First-principles data

TlGaPAs in Pmm2; PET-OMat-S (machine-learned potential) (remark: without LO-TO splitting); highest optical phonon frequency at Γ: 294 1/cm
orthorhombic ReTa in No. 65; GGA-PBE (remark: without LO-TO splitting); highest optical phonon frequency at Γ: 200 1/cm